Simulation summary

Formula	Space group	Case	Method	Minimum Si–Si distance at maximum stress among atoms that are neighbors in the unstrained crystal [Å]	d_max(Si–Si) at peak stress over the neighbour pairs of the undeformed lattice [Å]
Si	Fd-3m	in shear on (110) along [1-10], other stresses relaxed	DFT (r2SCAN)	2.36	2.39